DFT results

amorphous gallium-zinc oxide (1:5 Ga:Zn), Zn atom (bonded to 4 O at 1.95 to 2.09 Å), pristine, quenched model 4 by LAK on r2SCAN geometries (remark: such values missed their lab check; a learned potential made the glass; the sign means little, as η is near 1) => quadrupole coupling C_Q of ⁶⁷Zn 8.2 MHz
amorphous In-Ga-Zn-O (In:Ga:Zn = 2:1:3), Zn atom (bonded to 5 O at 1.95 to 2.43 Å), pristine, quenched model 7 by LAK on r2SCAN geometries (remark: such values missed their lab check; a learned potential made the glass) => quadrupole coupling C_Q of ⁶⁷Zn -30.0 MHz
amorphous In-Ga-Zn-O (In:Ga:Zn = 1:3:2), Zn atom (bonded to 4 O; 2.69 Å from the defect) at an O vacancy holding two H (charge +2; as one H on metal and a hydroxyl; the missing O was bonded to 2 Ga and 2 Zn; nearest metals Zn at 1.5 Å, Ga at 1.9 Å, Zn at 2.2 Å, Ga at 2.3 Å and Ga at 3.3 Å) by LAK on r2SCAN geometries (remark: such values missed their lab check; a learned potential made the glass) => quadrupole coupling C_Q of ⁶⁷Zn 31.3 MHz
amorphous In-Ga-Zn-O (In:Ga:Zn = 1:4:1), Zn atom (bonded to 4 O; 3.74 Å from the defect) at an O vacancy (charge +2; the missing O was bonded to 1 In and 3 Ga; nearest metals Ga at 2.1 Å, Ga at 2.2 Å, Ga at 2.3 Å, In at 2.5 Å and Ga at 3.1 Å) by LAK on r2SCAN geometries (remark: such values missed their lab check; a learned potential made the glass; includes a lasting rearrangement of the glass) => quadrupole coupling C_Q of ⁶⁷Zn 21.9 MHz
amorphous In-Ga-Zn-O (In:Ga:Zn = 5:1:6), Zn atom (bonded to 4 O; 3.22 Å from the defect) at an O vacancy (charge 0; the missing O was bonded to 4 Zn; nearest metals Zn at 1.5 Å, Zn at 1.6 Å, Zn at 1.7 Å, Zn at 2.9 Å and Zn at 3.2 Å) by HSE06 on r2SCAN geometries (remark: such values missed their lab check; a learned potential made the glass) => quadrupole coupling C_Q of ⁶⁷Zn 24.0 MHz
amorphous indium-zinc oxide (1:2 In:Zn), Zn atom (bonded to 4 O; 3.42 Å from the defect) (the lower in coupling of 2 such) at an O vacancy holding one H (charge -1; as H on metal; the missing O was bonded to 4 Zn; nearest metals Zn at 1.8 Å, Zn at 1.8 Å, Zn at 2.0 Å, Zn at 2.1 Å and Zn at 2.9 Å) by LAK on r2SCAN geometries (remark: such values missed their lab check; a learned potential made the glass; it may ionize in a larger cell; metals trap two of the electrons, and in HSE06 such forms are almost never as stable as charge +1) => quadrupole coupling C_Q of ⁶⁷Zn -22.4 MHz
amorphous indium-zinc oxide (5:1 In:Zn), Zn atom (bonded to 4 O; 3.71 Å from the defect) at interstitial H (charge -1; as a hydroxyl; nearest metals In at 2.6 Å, In at 2.7 Å, In at 2.7 Å, In at 3.0 Å and In at 3.1 Å) by LAK on r2SCAN geometries (remark: such values missed their lab check; a learned potential made the glass; it may ionize in a larger cell; metals trap two of the electrons, and in HSE06 such forms are almost never as stable as charge +1; includes a lasting rearrangement of the glass) => quadrupole coupling C_Q of ⁶⁷Zn -14.6 MHz
amorphous In-Ga-Zn-O (In:Ga:Zn = 1:2:1), Zn atom (bonded to 4 O; 3.93 Å from the defect) at an O vacancy holding one H (charge -1; as H on metal; the missing O was bonded to 2 In and 1 Ga; nearest metals Zn at 1.6 Å, Ga at 1.7 Å, In at 2.3 Å, In at 2.5 Å and In at 3.7 Å) by HSE06 on r2SCAN geometries (remark: such values missed their lab check; a learned potential made the glass; metals trap two of the electrons, and in HSE06 such forms are almost never as stable as charge +1) => quadrupole coupling C_Q of ⁶⁷Zn 18.6 MHz
amorphous In-Zn oxide (In:Zn = 1:3), Zn atom (bonded to 4 O at 1.91 to 2.00 Å), defect-free, quenched sample 7 by LAK on r2SCAN geometries (remark: such values missed their lab check; a learned potential made the glass) => quadrupole coupling C_Q of ⁶⁷Zn -15.6 MHz
amorphous Ga-Zn oxide (Ga:Zn = 1:2), Zn atom (bonded to 4 O; 3.91 Å from the defect) at interstitial H (charge -1; as a hydroxyl; nearest metals Zn at 2.4 Å, Ga at 2.6 Å, Zn at 2.6 Å, Ga at 2.6 Å and Zn at 3.0 Å) by LAK on r2SCAN geometries (remark: such values missed their lab check; a learned potential made the glass; metals trap two of the electrons, and in HSE06 such forms are almost never as stable as charge +1) => quadrupole coupling C_Q of ⁶⁷Zn 40.3 MHz
amorphous gallium-zinc oxide (1:1 Ga:Zn), Zn atom (bonded to 5 O at 1.92 to 2.47 Å), pristine, quenched model 7 by r2SCAN with semicore states (remark: such values missed their lab check; a learned potential made the glass) => quadrupole coupling C_Q of ⁶⁷Zn -28.9 MHz
amorphous In-Ga-Zn-O (In:Ga:Zn = 2:3:1), Zn atom (bonded to 4 O at 1.91 to 2.03 Å), pristine, quenched model 6 by LAK on r2SCAN geometries (remark: such values missed their lab check; a learned potential made the glass) => quadrupole coupling C_Q of ⁶⁷Zn 13.2 MHz
amorphous In-Ga-Zn-O (In:Ga:Zn = 1:1:4), Zn atom (bonded to 4 O; 2.51 Å from the defect) at an O vacancy with one H 4.2 Å away (charge -1; as H on metal; the missing O was bonded to 4 Zn; the metals nearest to the vacant site are Zn at 1.5 Å, Zn at 1.7 Å, In at 2.1 Å, Zn at 2.7 Å and Zn at 3.3 Å) by r2SCAN (remark: such values missed their lab check; a learned potential made the glass; it may ionize in a larger cell; metals trap two of the electrons, and in HSE06 such forms are almost never as stable as charge +1) => quadrupole coupling C_Q of ⁶⁷Zn 21.8 MHz, field-gradient asymmetry η 0.84
amorphous In-Zn oxide (In:Zn = 1:5), Zn atom (bonded to 4 O; 2.59 Å from the defect) at interstitial H (charge -1; as H on metal; nearest metals Zn at 1.7 Å, Zn at 1.7 Å, Zn at 2.1 Å, Zn at 2.6 Å and In at 3.1 Å) by HSE06 on r2SCAN geometries (remark: such values missed their lab check; a learned potential made the glass; usually not the lowest form at this charge) => quadrupole coupling C_Q of ⁶⁷Zn 14.0 MHz
amorphous InGaZnO4, Zn atom (bonded to 4 O; 3.39 Å from the defect) at an O vacancy with one H 3.5 Å away (charge -1; as H on metal; the missing O was bonded to 3 In and 1 Zn; the metals nearest to the vacant site are Zn at 1.5 Å, Zn at 1.7 Å, Zn at 1.8 Å, Zn at 2.4 Å and Zn at 3.2 Å) by HSE06 on r2SCAN geometries (remark: such values missed their lab check; a learned potential made the glass; metals trap two of the electrons, and in HSE06 such forms are almost never as stable as charge +1; includes a lasting rearrangement of the glass) => quadrupole coupling C_Q of ⁶⁷Zn -20.2 MHz
amorphous In-Ga-Zn-O (In:Ga:Zn = 2:1:2), Zn atom (bonded to 4 O; 2.91 Å from the defect) at an O vacancy with one H 2.2 Å away (charge -1; as H on metal; the missing O was bonded to 2 In and 1 Zn; the metals nearest to the vacant site are Zn at 1.7 Å, In at 2.0 Å, In at 2.4 Å, Zn at 2.9 Å and Ga at 3.5 Å) by LAK on r2SCAN geometries (remark: such values missed their lab check; a learned potential made the glass; metals trap two of the electrons, and in HSE06 such forms are almost never as stable as charge +1; the sign means little, as η is near 1) => quadrupole coupling C_Q of ⁶⁷Zn -14.4 MHz
amorphous In-Ga-Zn oxide (In:Ga:Zn = 5:1:3), Zn atom (bonded to 5 O at 2.03 to 2.12 Å), defect-free, quenched sample 5 by r2SCAN with semicore states (remark: such values missed their lab check; a learned potential made the glass) => quadrupole coupling C_Q of ⁶⁷Zn 16.9 MHz
amorphous In-Ga-Zn oxide (In:Ga:Zn = 1:1:2), Zn atom (bonded to 5 O at 1.93 to 2.16 Å), defect-free, quenched sample 8 by r2SCAN with semicore states (remark: such values missed their lab check; a learned potential made the glass) => quadrupole coupling C_Q of ⁶⁷Zn 28.7 MHz
amorphous In-Ga-Zn oxide (In:Ga:Zn = 1:3:6), Zn atom (bonded to 4 O; 2.86 Å from the defect) at an O vacancy (charge +2; the missing O was bonded to 4 Zn; nearest metals Zn at 2.1 Å, Zn at 2.6 Å, Zn at 2.8 Å, Zn at 2.9 Å and Ga at 3.5 Å) by LAK on r2SCAN geometries (remark: such values missed their lab check; a learned potential made the glass) => quadrupole coupling C_Q of ⁶⁷Zn 36.0 MHz
amorphous In-Ga-Zn-O (In:Ga:Zn = 3:1:2), Zn atom (bonded to 4 O; 3.81 Å from the defect) at interstitial H (charge -1; as a hydroxyl; nearest metals Zn at 2.4 Å, Zn at 2.5 Å, Ga at 2.9 Å, Ga at 3.2 Å and In at 3.3 Å) by r2SCAN (remark: such values missed their lab check; a learned potential made the glass; it may ionize in a larger cell; metals trap two of the electrons, and in HSE06 such forms are almost never as stable as charge +1; includes a lasting rearrangement of the glass) => quadrupole coupling C_Q of ⁶⁷Zn 13.7 MHz, field-gradient asymmetry η 0.68
amorphous In-Ga-Zn oxide (In:Ga:Zn = 3:2:1), Zn atom (bonded to 4 O at 1.93 to 2.02 Å) (the higher in coupling of 2 such), defect-free, quenched sample 7 by LAK on r2SCAN geometries (remark: such values missed their lab check; a learned potential made the glass) => quadrupole coupling C_Q of ⁶⁷Zn 25.6 MHz